Simulation summary

Formula  System  Theory  Remark  Result
a-InGaZnO₄ (low density, 4.75 g/cc)  nearest metal to an H on metal at an O vacancy holding one H (charge -1; with two electrons trapped on metals)  r2SCAN ΔSCF  not checked against measurements; a learned potential made the glass; without the cell's charged background, about 0.2 eV higher per unit of positive charge; some sites may ionize in a larger cell; most sites are probably less stable than at charge +1  average Zn 2p binding energy shift for 5 sites occupied by Zn, with respect to the Zn average in the defect-free film -0.13 eV; Zn 2p binding energy minus its mean value in the defect-free film (minimum over 5 Zn sites) -0.75 eV; maximum ΔE_B(Zn 2p) over 5 Zn-occupied sites, referenced to the mean for Zn in the defect-free film 0.33 eV
a-Ga-Zn-O (cation ratio Ga:Zn = 1:5)  Zn atom (neighbours O at 1.90, 1.91 and 1.98 Å; nearest metal Zn at 3.03 Å; 3.19 Å from the defect) at interstitial H (charge +1; as a hydroxyl; nearest metals Zn at 2.5 Å, Zn at 2.6 Å, Zn at 2.6 Å, Zn at 2.7 Å and Zn at 2.7 Å)  LAK ΔSCF on r2SCAN geometries  not checked against measurements; a learned potential made the glass; includes a lasting rearrangement of the glass; without the cell's charged background, about 0.2 eV higher per unit of positive charge  zinc 2p core-level binding energy minus its mean value in the film without defects 0.74 eV